Calculated properties

r2SCAN+rVV10 predicts that glassy Ge0.33Sb0.26Te0.3S0.11 (remark: a learned potential made the glass; this method failed its lab check; its conductivities tend to be low) has an Allen-Feldman thermal conductivity at 600 K of 0.166 W/m·K.
r2SCAN+rVV10 predicts that glassy ZrHfBaOxNy (Zr:Hf:Ba = 54:38:8, O:N = 75:25) (remark: a learned potential made the glass; this method failed its lab check; its conductivities tend to be low) has an Allen-Feldman thermal conductivity at 100 K of 0.405 W/m·K, an Allen-Feldman thermal conductivity at 150 K of 0.557 W/m·K, an Allen-Feldman thermal conductivity at 200 K of 0.670 W/m·K, an Allen-Feldman thermal conductivity at 250 K of 0.750 W/m·K, an Allen-Feldman thermal conductivity at 400 K of 0.877 W/m·K and an Allen-Feldman thermal conductivity at 500 K of 0.916 W/m·K.
r2SCAN+rVV10 gives glassy Ga0.08Ge0.26Te0.66 (remark: a learned potential made the glass; this method failed its lab check; its conductivities tend to be low) an Allen-Feldman thermal conductivity at 100 K of 0.123 W/m·K, an Allen-Feldman thermal conductivity at 150 K of 0.128 W/m·K, an Allen-Feldman thermal conductivity at 200 K of 0.130 W/m·K, an Allen-Feldman thermal conductivity at 250 K of 0.131 W/m·K, an Allen-Feldman thermal conductivity at 400 K of 0.132 W/m·K and an Allen-Feldman thermal conductivity at 500 K of 0.132 W/m·K.
r2SCAN+rVV10 predicts that glassy P0.1Te0.64Se0.26 (remark: a learned potential made the glass; this method failed its lab check; its conductivities tend to be low) has an Allen-Feldman thermal conductivity at 600 K of 0.136 W/m·K.
r2SCAN+rVV10 predicts that glassy Sn0.7Si0.21Ga0.09O1.955 (remark: a learned potential made the glass; this method failed its lab check; its conductivities tend to be low) has an Allen-Feldman thermal conductivity at 100 K of 0.377 W/m·K, an Allen-Feldman thermal conductivity at 150 K of 0.492 W/m·K, an Allen-Feldman thermal conductivity at 200 K of 0.570 W/m·K, an Allen-Feldman thermal conductivity at 250 K of 0.623 W/m·K, an Allen-Feldman thermal conductivity at 400 K of 0.708 W/m·K and an Allen-Feldman thermal conductivity at 500 K of 0.735 W/m·K.
r2SCAN+rVV10 gives amorphous Si80Ti20 oxide (remark: a learned potential made the glass; the cells have voids; this method failed its lab check; its conductivities tend to be low) an Allen-Feldman thermal conductivity at 100 K of 0.474 W/m·K, an Allen-Feldman thermal conductivity at 150 K of 0.647 W/m·K, an Allen-Feldman thermal conductivity at 200 K of 0.765 W/m·K, an Allen-Feldman thermal conductivity at 250 K of 0.850 W/m·K, an Allen-Feldman thermal conductivity at 400 K of 1.00 W/m·K and an Allen-Feldman thermal conductivity at 500 K of 1.06 W/m·K.
r2SCAN+rVV10 gives glassy Si–C–N (24 at.% Si, 46 at.% C and 30 at.% N, mass density 2.791 g cm⁻³) (remark: a learned potential made the glass; this method failed its lab check; its conductivities tend to be low) an Allen-Feldman thermal conductivity at 600 K of 1.91 W/m·K.
r2SCAN+rVV10 gives glassy SiCaYOxNy (Si:Ca:Y = 72:17:11, O:N = 61:39) (remark: a learned potential made the glass; this method failed its lab check; its conductivities tend to be low) an Allen-Feldman thermal conductivity at 100 K of 0.404 W/m·K, an Allen-Feldman thermal conductivity at 150 K of 0.585 W/m·K, an Allen-Feldman thermal conductivity at 200 K of 0.715 W/m·K, an Allen-Feldman thermal conductivity at 250 K of 0.810 W/m·K, an Allen-Feldman thermal conductivity at 400 K of 0.978 W/m·K and an Allen-Feldman thermal conductivity at 500 K of 1.04 W/m·K.